Sr2NH (R-3m, #166) was studied in PET-MAD-S 1.6 (machine-learned potential), where its volume equals 19.8 Å3/atom.
Within GGA-PBE, Sr2SnTiO6 (P4mm, #99) is found to have a calculated VBM–CBM gap of 2.71 eV.
FeIrMn2 (Fm-3m, #225) (+1% [001] uniaxial strain) was studied in GGA-PBE, where its magnetic moment equals 1.76 μB/atom.
Within PET-OMAD-S (machine-learned potential), TiPtSi2 (Pm, #6) is found to have a bulk modulus B of 153 GPa.
As measured, WSe2 (P63/mmc) has a Young's modulus of 258.6 GPa (monolayer). 2H-WSe2 was studied in r2SCAN+rVV10, where its G_Hill equals 37.93 GPa, its isotropic Young's modulus in the Voigt–Reuss–Hill (VRH) scheme equals 91.41 GPa, its C11 equals 203.3 GPa, its C12 equals 42.47 GPa and its C13 equals 10.78 GPa.
Within LDA, ScTaO4 (Pc, #7) is found to have a calculated Eg^dir of 2.989 eV.
Ni2AgCu3 (Pm, #6) was studied in MACE-MPA-0 (machine-learned potential), where its enthalpy of formation equals 0.11 eV per atom.
Within GGA-PBEsol, Tl2BiSbSe4 (C2/m) (-2% biaxial strain in the (010) plane) is found to have a d_max from Se to its first coordination shell of 3.168 Å and an out-of-plane strain normal to (010) of 1.451 %.
Within GGA-PBE, RuNi6Al (P4/mmm, #123) (+1.6% [110] uniaxial strain) is found to have a volume of 11.6 Å3/atom.
NbAu2 (P6/mmm, #191) (under 3 GPa) was studied in GGA-PBEsol (remark: doubtful), where its average vF equals 6.344 10⁵ m/s.
In2Ga3AlSb6 (P3m1, #156) was studied in SevenNet-0 (machine-learned potential), where its G_Hill equals 13.57 GPa, its isotropic Young's modulus in the Voigt–Reuss–Hill (VRH) scheme equals 36.54 GPa, its C11 equals 56.49 GPa, its C12 equals 31.61 GPa, its C13 equals 28.90 GPa and its C33 equals 65.14 GPa.
Within GGA-PBEsol, Pd2Pt6GeSi7 (Pm) is found to have an enthalpy of formation of -0.69 eV per atom.
Within r²SCAN, perovskite-type Mn4C (Pm-3m) (on the lattice of Mn4N) is found to have a density of states within about 0.2 eV of the Fermi energy of 1.069 states/eV per atom, an electron spin polarization in an energy window around EF of -24.89 % and a max. atomic spin moment ms of 4.008 Bohr magnetons.
CoCu2Ni (P3m1, #156) was studied in LDA, where its density of states within about 0.2 eV of the Fermi energy equals 0.913 states/eV per atom, its average vF equals 3.180 10⁵ m/s, its electron spin polarization in an energy window around EF equals -60.58 % and its max. atomic spin moment ms equals 1.544 Bohr magnetons.
When TaN (B35 type, P6/mmm) is measured, the formation enthalpy is -59 kcal/mol (298 K). rock-salt TaN was studied in GGA-PBE, where its enthalpy of formation equals -0.84 eV per atom.
Within r²SCAN, CsRb2V3O6 (P1, #1) is found to have a max. atomic spin moment ms of 1.730 Bohr magnetons.
Within PET-OMat-S (machine-learned potential), Nb6AlIn (Pm-3) (remark: without LO-TO splitting) is found to have a highest optical phonon frequency at Γ of 267 cm^-1.
Within r²SCAN, CuInOS (Pmm2, #25) (constrained to the NaInOS lattice) is found to have a density of states within about 0.2 eV of the Fermi energy of 0.231 states/eV per atom and an average vF of 2.465 10⁵ m/s.
CdMnS2 (C2/m, #12) was studied in GGA-PBE, where its directionally averaged hole effective mass (harmonic mean) equals 0.518 m₀ and its max. atomic spin moment ms equals 4.240 Bohr magnetons.
Zr2VN3 (P-6m2, #187) was studied in PET-MAD-S 1.6 (machine-learned potential), where its volume equals 11.1 Å3/atom.
Within PBE+U, K2CuF4 (P21/c, #14) is found to have a magnetic moment of 0.14 μB/atom.
Within PET-OMat-S (machine-learned potential), LiAgFe2O4 (P2/m, #10) (remark: without LO-TO splitting) is found to have a highest optical phonon frequency at Γ of 638 cm^-1.
WSTe (R3m, #160) (+2.25% [0001]/[1-100] shear strain) was studied in PBE0@PBE, where its calculated Eg^dir equals 2.775 eV.
Within EAM (force field), TaW (Pm-3m, #221) is found to have a volume of 16.8 Å3/atom.